DFT results

- amorphous In-Ga-Zn oxide (In:Ga:Zn = 2:3:1), 11 O atoms (those within 4 Å of the defect) at an O vacancy (charge +2; the missing O was bonded to 3 In; nearest metals In at 2.2 Å, In at 2.4 Å, In at 2.7 Å, Ga at 2.8 Å and Zn at 3.3 Å): r²SCAN (remark: not checked against measurements; a learned potential made the glass; without the cell's charged background, about 0.2 eV higher per unit of positive charge) average initial-state O 1s core-level binding energy shift relative to the same atoms in the defect-free structure 0.13 eV
- amorphous phase of In-Ga-Zn-O with 3:1:1 cation stoichiometry, 12 non-hydroxyl O atoms (those within 4 Å of the defect) at interstitial H (charge +1; as a hydroxyl; nearest metals In at 2.5 Å, Ga at 2.6 Å, In at 2.7 Å, In at 2.7 Å and In at 2.7 Å): r²SCAN (remark: not checked against measurements; a learned potential made the glass; without the cell's charged background, about 0.2 eV higher per unit of positive charge) average initial-state O 1s core-level binding energy shift relative to the same atoms in the defect-free structure 0.14 eV
- amorphous In-Zn mixed oxide with a molar In-to-Zn ratio of 1:2, 11 non-hydroxyl O atoms (those within 4 Å of the defect) at interstitial H (charge +1; as a hydroxyl; nearest metals Zn at 2.4 Å, Zn at 2.5 Å, Zn at 2.6 Å, In at 2.7 Å and Zn at 3.0 Å): r²SCAN (remark: not checked against measurements; a learned potential made the glass; without the cell's charged background, about 0.2 eV higher per unit of positive charge) average initial-state O 1s core-level binding energy shift relative to the same atoms in the defect-free structure 0.02 eV
- amorphous HfO2 on amorphous In3GaZn2O8, model's 8 O atoms bonded to two Hf and one Zn in the amorphous HfO2 in a stack: PBEsol on HSE06 geometries (remark: atoms' shifts narrowly missed their lab check; one small model of the interface) mean initial-state O 1s core-level shift (CLS), referenced to the average BE inside the a-HfO2 -0.08 eV, lower end of the range of initial-state O 1s binding energy shifts from the average line inside the amorphous HfO2 -0.61 eV, upper end of the range of initial-state O 1s binding-energy shifts from the average line inside the a-HfO2 0.14 eV
- amorphous In-Ga mixed oxide with a molar In-to-Ga ratio of 3:1, 16 O atoms (those within 4 Å of the defect) at an O vacancy holding one H (charge -1; as H on metal; the missing O was bonded to 4 In; nearest metals In at 1.7 Å, In at 2.3 Å, In at 2.4 Å, In at 2.7 Å and In at 3.2 Å): r²SCAN (remark: not checked against measurements; a learned potential made the glass; it may ionize in a larger cell; metals trap two of the electrons, and in HSE06 such forms are almost never as stable as charge +1; without the cell's charged background, about 0.2 eV higher per unit of positive charge) average initial-state O 1s core-level binding energy shift relative to the same atoms in the defect-free structure -0.09 eV
- amorphous phase of In-Ga-Zn-O with 1:1:4 cation stoichiometry, 13 non-hydroxyl O atoms (those within 4 Å of the defect) at interstitial H (charge +1; as a hydroxyl; nearest metals Zn at 2.4 Å, Zn at 2.5 Å, Zn at 2.5 Å, Zn at 2.7 Å and In at 3.2 Å): r²SCAN (remark: not checked against measurements; a learned potential made the glass; without the cell's charged background, about 0.2 eV higher per unit of positive charge) average initial-state O 1s core-level binding energy shift relative to the same atoms in the defect-free structure 0.14 eV
- amorphous phase of In-Ga-Zn-O with 1:4:1 cation stoichiometry, 12 O atoms (those within 4 Å of the defect) at an O vacancy (charge 0; the missing O was bonded to 1 In, 1 Ga and 1 Zn; nearest metals Ga at 1.5 Å, In at 1.6 Å, Zn at 2.2 Å, Ga at 3.3 Å and Ga at 3.6 Å): r²SCAN (remark: not checked against measurements; a learned potential made the glass) average initial-state O 1s core-level binding energy shift relative to the same atoms in the defect-free structure 0.15 eV
- amorphous In-Ga-Zn oxide (In:Ga:Zn = 2:1:1), 13 non-hydroxyl O atoms (those within 4 Å of the defect) at interstitial H (charge +1; as a hydroxyl; nearest metals Zn at 2.5 Å, In at 2.5 Å, Ga at 2.7 Å, In at 2.7 Å and In at 2.9 Å): r²SCAN (remark: not checked against measurements; a learned potential made the glass; includes a lasting rearrangement of the glass; without the cell's charged background, about 0.2 eV higher per unit of positive charge) average initial-state O 1s core-level binding energy shift relative to the same atoms in the defect-free structure 0.07 eV
- In2O3 in the amorphous phase, 12 O atoms (those within 4 Å of the defect) at an O vacancy (charge 0; the missing O was bonded to 3 In; nearest metals In at 1.9 Å, In at 2.0 Å, In at 2.3 Å, In at 2.5 Å and In at 3.4 Å): r²SCAN (remark: not checked against measurements; a learned potential made the glass; it may ionize in a larger cell; includes a lasting rearrangement of the glass) average initial-state O 1s core-level binding energy shift relative to the same atoms in the defect-free structure 0.24 eV
- amorphous phase of In-Ga-Zn-O with 1:1:2 cation stoichiometry, 11 O atoms (those within 4 Å of the defect) at interstitial H (charge -1; as H on metal; nearest metals Ga at 1.6 Å, In at 2.2 Å, Zn at 2.6 Å, Zn at 2.7 Å and Ga at 3.6 Å): r²SCAN (remark: not checked against measurements; a learned potential made the glass; usually not the lowest form at this charge; includes a lasting rearrangement of the glass; without the cell's charged background, about 0.2 eV higher per unit of positive charge) average initial-state O 1s core-level binding energy shift relative to the same atoms in the defect-free structure -0.13 eV
- amorphous phase of In-Ga-Zn-O with 5:1:3 cation stoichiometry, 11 O atoms (those within 4 Å of the defect) at an O vacancy (charge +2; the missing O was bonded to 1 In and 3 Zn; nearest metals Zn at 2.2 Å, In at 2.2 Å, Zn at 2.3 Å, Zn at 2.3 Å and In at 2.8 Å): r²SCAN (remark: not checked against measurements; a learned potential made the glass; without the cell's charged background, about 0.2 eV higher per unit of positive charge) average initial-state O 1s core-level binding energy shift relative to the same atoms in the defect-free structure 0.31 eV
- amorphous phase of In-Ga-Zn-O with 2:1:3 cation stoichiometry, 12 O atoms (those within 4 Å of the defect) at an O vacancy holding one H (charge +1; as H on metal; the missing O was bonded to 3 In and 1 Zn; nearest metals In at 2.0 Å, Zn at 2.3 Å, In at 2.4 Å, In at 2.5 Å and Zn at 2.8 Å): r²SCAN (remark: not checked against measurements; a learned potential made the glass; without the cell's charged background, about 0.2 eV higher per unit of positive charge) average initial-state O 1s core-level binding energy shift relative to the same atoms in the defect-free structure 0.15 eV
- amorphous Ga-Zn mixed oxide with a molar Ga-to-Zn ratio of 1:2, 11 O atoms (those within 4 Å of the defect) at interstitial H (charge -1; as H on metal; nearest metals Ga at 1.6 Å, Ga at 2.4 Å, Zn at 3.0 Å, Zn at 3.2 Å and Zn at 3.3 Å): r²SCAN (remark: not checked against measurements; a learned potential made the glass; usually not the lowest form at this charge; includes a lasting rearrangement of the glass; without the cell's charged background, about 0.2 eV higher per unit of positive charge) average initial-state O 1s core-level binding energy shift relative to the same atoms in the defect-free structure -0.01 eV
- amorphous phase of In-Ga-Zn-O with 5:1:6 cation stoichiometry, 10 non-hydroxyl O atoms (those within 4 Å of the defect) at interstitial H (charge +1; as a hydroxyl; nearest metals In at 2.6 Å, In at 2.6 Å, Zn at 2.7 Å, Zn at 2.7 Å and In at 3.0 Å): r²SCAN (remark: not checked against measurements; a learned potential made the glass; without the cell's charged background, about 0.2 eV higher per unit of positive charge) average initial-state O 1s core-level binding energy shift relative to the same atoms in the defect-free structure -0.11 eV
- amorphous In-Zn oxide (In:Zn = 2:1), 9 non-hydroxyl O atoms (those within 4 Å of the defect) at interstitial H (charge -1; as a hydroxyl; nearest metals Zn at 2.4 Å, In at 2.5 Å, Zn at 2.6 Å, In at 2.8 Å and In at 3.1 Å): r²SCAN (remark: not checked against measurements; a learned potential made the glass; metals trap two of the electrons, and in HSE06 such forms are almost never as stable as charge +1; includes a lasting rearrangement of the glass; without the cell's charged background, about 0.2 eV higher per unit of positive charge) average initial-state O 1s core-level binding energy shift relative to the same atoms in the defect-free structure -0.09 eV
- amorphous In-Ga mixed oxide with a molar In-to-Ga ratio of 1:2, 22 non-hydroxyl O atoms (those within 4 Å of the defect) at an O vacancy holding two H (charge +2; as one H on metal and a hydroxyl; the missing O was bonded to 2 In and 1 Ga; nearest metals Ga at 1.9 Å, In at 2.3 Å, In at 2.4 Å, In at 3.4 Å and Ga at 3.5 Å): r²SCAN (remark: not checked against measurements; a learned potential made the glass; includes a lasting rearrangement of the glass; without the cell's charged background, about 0.2 eV higher per unit of positive charge) average initial-state O 1s core-level binding energy shift relative to the same atoms in the defect-free structure 0.07 eV